First-principles data

When La$_{4}$P$_{2}$S$_{3}$ [#187] is calculated with DFT (PBEsol), the calculated energy gap is 0.00 eV. We ran DFT (PBE) on Ba$_{2}$ScTaO$_{6}$ [#123] (remark: doubtful) and found that its harmonic mean of the directional hole effective masses is 1.709 m0.